First-principles data

- Au1 Fe1 Zn1 (No. 129): SevenNet-l3i5 (machine-learned potential) (remark: doubtful: it relaxed to a cell whose proportions differ from the given one's by over 8%) elastic constant C44 18.06 GPa, νH 0.425, polycrystalline P-wave velocity 3.490 km/s, polycrystalline transverse sound velocity 1.262 km/s, Debye temperature from elastic constants 175.5 K
- ordered SnSTe₀.₇₅Se₀.₂₅ (No. 6): rev-vdW-DF2 average DOS within approximately ±0.4 eV of the Fermi level 0.254 states/eV per atom, energy of mixing ΔE_mix (reference states: SnSSe and SnSTe, both in space group Pmc21) 8.532 meV per atom
- Ag1 F11 Fe1 Zr2 (No. 12): r2SCAN largest on-site spin moment 3.580 Bohr magnetons
- Al1 In6 P7 (No. 5), Si_In (site 3 of 3), site fraction 1/12: r2SCAN substitution energy E_sub 1.61 eV
- Y2Pd2Ga (P4/mbm): PBEsol cell volume per atom 20.4 A^3/atom
- B2 TiRu, Rh_Ti, site fraction 1/16: r2SCAN average DOS within approximately ±0.4 eV of the Fermi level 0.416 states/eV per atom
- Nb2 Pt1 Si2 (No. 127), Au_Pt, site fraction 1/6: LDA average DOS within approximately ±0.4 eV of the Fermi level 0.569 states/eV per atom
- Ga1 Rh3 (No. 139), (100) facet, slab thickness = 7.7 Å: rMS-RPBEl average DOS within approximately ±0.2 eV of the Fermi level 1.033 states/eV per atom
- Sc3 Si2 Zn4 (No. 189): PBEsol+SOC calculated bandgap energy 0.00 eV
- N7 Nb1 Ti5 Zr1 (No. 8), Se_N (site 1 of 7), site fraction 1/21: SG4 (remark: doubtful: it includes the strain energy of another functional's geometry) substitution energy E_sub 4.16 eV
- Se2 Y3 (No. 167), (112̄0) facet, slab thickness = 13.7 Å: PBEsol surface energy σ 0.96 J m⁻²
- P (Amm2), neutral P vacancy (site 3 of 4), 24-atom cell: LDA (remark: doubtful: the moment doesn't fit the electron count, so bands are partly filled on this k-mesh) M_tot per cell 0.711 Bohr magnetons, largest on-site spin moment 0.319 Bohr magnetons
- Ba1 S3 Sr2 (No. 71), Lu_Sr, site fraction 1/10: LDA (remark: doubtful: it includes the strain energy of another functional's geometry) substitution energy E_sub 0.73 eV
- Ca1 Cl1 Fe1 O2 (No. 12), (100) facet, slab thickness = 18.7 Å: r2SCAN (remark: not the ground state) ionisation energy 5.48 eV
- Ag1 Pd2 Sn4 (No. 166), (101̄1) facet, slab thickness = 11.2 Å: HSE06 calculated bandgap energy 0.00 eV
- Cd1 Cu2 S4 Si1 (No. 121), (100) facet, slab thickness = 8.1 Å: PBEsol surface energy σ 0.91 J m⁻²
- Au1 Ba1 Sc1 Te3 (No. 11), (110) facet, slab thickness = 11.5 Å: HSE06 ionisation energy 4.68 eV
- Nb2 Ru1 Ta2 (No. 139): SevenNet-l3i5 (machine-learned potential) arithmetic mean of the Voigt and Reuss shear moduli 30.28 GPa, VRH-averaged elastic modulus E 86.92 GPa, elastic constant C11 272.9 GPa, elastic constant C12 213.3 GPa, elastic constant C13 197.3 GPa, elastic constant C33 262.8 GPa
- Ta (tantalum) (No. 229): r2SCAN+SOC average DOS within approximately ±0.4 eV of the Fermi level 1.322 states/eV per atom
- cassiterite (tin dioxide), (101) facet, slab thickness = 5.3 Å: r2SCAN+SOC (remark: doubtful: it includes the strain energy of another functional's geometry) surface energy σ 1.63 J m⁻²
- In1 Sc1 Te3 (No. 36): r2SCAN+rVV10 hole effective mass mh* harmonically averaged over directions 0.402 m_0
- Ir1 Pd1 Sn1 Zn1 (No. 119), (100) facet, slab thickness = 12.4 Å: r2SCAN+SOC (remark: doubtful: it includes the strain energy of another functional's geometry) surface energy σ 1.22 J m⁻²
- F6 Mg1 Na1 Rb2 (No. 225), Li_Mg, site fraction 1/4: v2-sregTM average DOS within approximately ±0.4 eV of the Fermi level 1.531 states/eV per atom
- O2 Sn1 Zn1 (No. 6), (010) facet, slab thickness = 11.9 Å: vdW-DF2 calculated bandgap energy 1.15 eV
- Cs1 Na2 S1 Se3 Ta1 (No. 8): MACE-MPA-0 (machine-learned potential) cell volume per atom 33.6 A^3/atom
- Cu1 Hf1 Se3 Tl1 (No. 63), Cd_Tl, 16.7% Cd substitution: HSE06 calculated largest energy gap near the Fermi level 0.615 eV, calculated energy of the lowest unoccupied state relative to the highest occupied state 0.000 eV
- Ge2 Mg1 Ru2 (No. 139): PET-OMAD-S (machine-learned potential) arithmetic mean of the Voigt and Reuss shear moduli 32.75 GPa, VRH-averaged elastic modulus E 90.64 GPa, elastic constant C11 187.8 GPa, elastic constant C12 96.58 GPa, elastic constant C13 104.5 GPa, elastic constant C33 183.8 GPa
- Nb1 O4 V1 (No. 113), (100) facet, slab thickness = 7.0 Å: r2SCAN net magnetic moment μ 0.22 μ_B/atom
- Ge1 O6 Si2 (No. 15), germanium-site vanadium, site fraction 1/4: HSE06 (remark: doubtful) calculated largest energy gap near the Fermi level 3.095 eV
- Al3 Au1 Ge2 Y3 (No. 189): PET-MAD-S 1.6 (machine-learned potential) cell volume per atom 20.2 A^3/atom
- Au12Ge (Im-3), Ga substituting for Au, 1 in 24: r2SCAN+rVV10+SOC average DOS within approximately ±0.4 eV of the Fermi level 0.320 states/eV per atom
- Ba1 Se2 Te1 (No. 15), (001) facet, slab thickness = 14.4 Å: HSE06 ionisation energy 5.38 eV